r2SCAN+rVV10 run on one Cr atom on free-standing monolayer h-BN with a Stone-Wales defect, at its deepest site (remark: the atom heals the defect) finished: height relative to the layer mid-plane (negative below) = -2.64 Å, Bader charge on the Cr atom = 0.10 e, Hirshfeld atomic spin moment, Cr = 5.65 μ_B, M_tot = 6 μ_B, d_min(Cr–N) = 2.62 Å
r2SCAN+rVV10 run on isolated Co atom on free-standing monolayer h-BN with a 55-77 Stone-Wales defect, at its deepest site (remark: the atom heals the defect) finished: height relative to the layer mid-plane (negative below) = 1.84 Å, Bader charge on the Co atom = 0.12 e, Hirshfeld atomic spin moment, Co = 2.78 μ_B, M_tot = 3 μ_B, d_min(Co–B) = 2.32 Å, d_min(Co–N) = 2.34 Å
r2SCAN+rVV10 run on one Au atom on free-standing monolayer 1H-MoS2 with two neighbouring S vacancies in the upper face, where it lands from below (remark: this method missed its lab check) finished: height relative to the layer mid-plane (negative below) = -3.71 Å
r2SCAN+rVV10 run on one Y atom on free-standing monolayer 1H-MoS2 with O in place of one S of the upper face, where it lands from below (remark: this method missed its lab check) finished: height relative to the layer mid-plane (negative below) = -2.98 Å
r2SCAN+rVV10 run on one Br atom interacting with a free-standing 1H-WS2 monolayer containing one V_S on its top face, where it lands from above finished: height above the sheet's mid-plane = 1.99 Å, Br Bader charge = -0.42 e, magnetic moment in the PAW sphere of Br = 0.08 μB, shortest guest–sheet Br–W distance = 2.64 Å, maximal single-atom displacement in the host sheet = 0.25 Å, net spin magnetisation = 1 μ_B
r2SCAN+rVV10 run on one W atom on a free-standing 1H-MoS2 sheet with an O impurity on one S site of the upper surface, at its deepest site (remark: the atom pulls one of the sheet's from its place; a lower state that displaces an atom of the sheet isn't counted) finished: height relative to the layer mid-plane (negative below) = -1.56 Å, Bader charge on the W atom = 1.14 e, Hirshfeld atomic spin moment, W = 0.00 μ_B, M_tot = 0 μ_B, d_min(W–Mo) = 2.23 Å, d_min(W–S) = 2.27 Å
r2SCAN+rVV10 run on Zn/1H-WSe2 monolayer with one upper-face Se monovacancy (one Zn atom, no substrate), where it lands from below (remark: this method missed its lab check) finished: height relative to the layer mid-plane (negative below) = -4.55 Å
r2SCAN+rVV10 run on one Hf atom on free-standing monolayer 1H-MoS2 with two neighbouring S vacancies in the upper face, where it lands from above (remark: this method missed its lab check) finished: height relative to the layer mid-plane (negative below) = 1.96 Å
r2SCAN+rVV10 run on one Au atom on free-standing monolayer 1H-MoTe2 with O in place of one Te of the upper face, where it lands from below (remark: this method missed its lab check) finished: height relative to the layer mid-plane (negative below) = -3.77 Å
rev-vdW-DF2 run on one Ni atom on a free-standing 1H-TaS2 sheet with an O impurity on one S site of the upper surface, where it lands from above (remark: the same calculation in r2SCAN+rVV10 missed its lab check) finished: height relative to the layer mid-plane (negative below) = 1.80 Å
r2SCAN+rVV10 run on one Al atom on free-standing monolayer 1H-WS2 with O in place of one S of the upper face, at the transition state for passing through finished: height relative to the layer mid-plane (negative below) = -0.71 Å, Bader charge on the Al atom = 2.27 e, Hirshfeld atomic spin moment, Al = 0.04 μ_B, M_tot = 1 μ_B, d_min(Al–O) = 1.90 Å, d_min(Al–S) = 2.11 Å
r2SCAN+rVV10 run on one Cu atom on a free-standing 1H-MoTe2 sheet with an O impurity on one Te site of the upper surface, at the transition state for passing through finished: height relative to the layer mid-plane (negative below) = 0.16 Å, Bader charge on the Cu atom = -0.07 e, Hirshfeld atomic spin moment, Cu = 0.10 μ_B, M_tot = 1 μ_B, d_min(Cu–Mo) = 2.36 Å, d_min(Cu–Te) = 2.54 Å